## W2Mn3Co [R-3m]
SevenNet-0 (machine-learned potential) results
lowest zone-centre optic mode frequency (negative when imaginary): 65.95 cm-1

## Pb<sub>2</sub>MgGeS<sub>4</sub> [Pmm2]
SevenNet-0 (machine-learned potential) results
lowest zone-centre optic mode frequency (negative when imaginary): -142.4 cm-1

## Co<sub>2</sub>Sn<sub>3</sub> [P-3m1]
SevenNet-0 (machine-learned potential) results
lowest zone-centre optic mode frequency (negative when imaginary): 81.62 cm-1

## SrAg6Sn2 [P4/mmm]
SevenNet-l3i5 (machine-learned potential) results
remark: doubtful: it relaxed to a cell whose proportions differ from the given one's by over 8%
lowest zone-centre optic mode frequency (negative when imaginary): 29.56 cm-1

## In<sub>2</sub>Ga<sub>3</sub>Al<sub>2</sub>P<sub>7</sub> [R3m]
MACE-MPA-0 (machine-learned potential) results
lowest zone-centre optic mode frequency (negative when imaginary): 38.07 cm-1

## Y8AsPS4 [Amm2]
MACE-MPA-0 (machine-learned potential) results
lowest zone-centre optic mode frequency (negative when imaginary): -68.77 cm-1

## YOs<sub>2</sub>Ge<sub>2</sub> [I4/mmm]
DFT (r2SCAN) results
lowest zone-centre optic mode frequency (negative when imaginary): 95.80 cm-1

## NaBaHfNbO<sub>6</sub> [F-43m]
SevenNet-l3i5+D3(BJ) (machine-learned potential) results
lowest zone-centre optic mode frequency (negative when imaginary): -50.96 cm-1

## LiNCO [R3m]
DFT (r2SCAN) results
lowest zone-centre optic mode frequency (negative when imaginary): 84.58 cm-1
average high-frequency dielectric constant: 2.446
mean long-wavelength refractive index: 1.564
extraordinary minus ordinary refractive index: 0.303

## Fe2Pd3Ni3 [Pmmm]
EAM (force field) results
lowest zone-centre optic mode frequency (negative when imaginary): 106.8 cm-1

## C<sub>2</sub>H<sub>4</sub>N<sub>2</sub>S<sub>2</sub> [P2<sub>1</sub>/c]
PET-OMat-S+D3(BJ) (machine-learned potential) results
lowest zone-centre optic mode frequency (negative when imaginary): 58.04 cm-1

## Ir7Ni2 [P-31m]
MACE-MPA-0 (machine-learned potential) results
lowest zone-centre optic mode frequency (negative when imaginary): 86.96 cm-1

## Heusler Ni<sub>2</sub>CuSn
SevenNet-0 (machine-learned potential) results
lowest zone-centre optic mode frequency (negative when imaginary): 130.6 cm-1

## USn [R-3m]
DFT-PBEsol results
lowest zone-centre optic mode frequency (negative when imaginary): 60.57 cm-1

## CoNiCu [P4/nmm]
EAM (force field) results
lowest zone-centre optic mode frequency (negative when imaginary): 98.01 cm-1

## Ag3CuIn2 [Amm2]
SevenNet-l3i5 (machine-learned potential) results
lowest zone-centre optic mode frequency (negative when imaginary): 43.26 cm-1

## In<sub>4</sub>Al<sub>2</sub>P<sub>3</sub>As<sub>3</sub> [P3m1]
PET-MAD-S 1.6 (machine-learned potential) results
lowest zone-centre optic mode frequency (negative when imaginary): 32.38 cm-1

## Pd4Ag2MgZn [P4/mmm]
DFT-PBEsol results
lowest zone-centre optic mode frequency (negative when imaginary): 97.70 cm-1

## Sc<sub>4</sub>O<sub>3</sub> [I4/mmm]
MACE-MPA-0 (machine-learned potential) results
lowest zone-centre optic mode frequency (negative when imaginary): 154.8 cm-1

## ScLiAlSn [Pmmm]
DFT-PBEsol results
lowest zone-centre optic mode frequency (negative when imaginary): 138.4 cm-1

## Fe5Co3Ni6 [Cm]
EAM (force field) results
lowest zone-centre optic mode frequency (negative when imaginary): 69.82 cm-1

## InAu3O6 [P-1]
MACE-MPA-0+D3(BJ) (machine-learned potential) results
lowest zone-centre optic mode frequency (negative when imaginary): 79.13 cm-1

## AuGa<sub>2</sub>PSe<sub>2</sub> [I-4m2]
PET-OMAD-S (machine-learned potential) results
lowest zone-centre optic mode frequency (negative when imaginary): 19.52 cm-1

## Y<sub>3</sub>ZnN [P4/mmm]
SevenNet-0 (machine-learned potential) results
lowest zone-centre optic mode frequency (negative when imaginary): 56.24 cm-1